First-principles data

Q: What does GGA-PBEsol give for Ca3PBr3 (space group Pm-3m) (-0.5% axial strain in the [001] direction)?
A: The volume is 27.8 Å³ per atom.

Task: estimate the r²SCAN result for CuAgZnSiTe4 (space group I-4).
Answer: volume 28.2 Å³ per atom

Task: estimate the rVV10 result for MnSF (space group P3m1) (remark: not the ground state).
Answer: volume 16.4 Å³ per atom

Task: estimate the PET-OMAD-S (machine-learned potential) result for SrBaLi2P2 (space group Imm2).
Answer: volume 23.2 Å³ per atom